Simulation summary

According to PBEsol, the Σ17 (410)[001] symmetric tilt grain boundary in fcc Cu (pulled along its normal at 0 K with the lateral lattice held, 54-site bicrystal 3.6 Å across at its narrowest with boundaries 12 Å apart) (remark: not checked against measurements) has a Δσ_ITS relative to the perfect crystal pulled along the same direction in its primitive cell of -36.3 %.